Calculated properties

| crystal | functional | signed vertical distance of Mo above the clean slab's top atoms [Å] | off-site displacement of Mo [Å] | distance from the Mo atom to its nearest Mo neighbor [Å] | shortest Mo–Si distance [Å] | Bader charge of the molybdenum atom [e] | maximum relaxation distance of any host atom [Å] |
|---|---|---|---|---|---|---|---|
| Mo in place of one Si atom 2.3 Å below the Mo/Si-terminated tetragonal MoSi2(110) surface | rev-vdW-DF2 | -1.97 | 0.29 | 2.40 | 2.65 | 0.32 | 0.32 |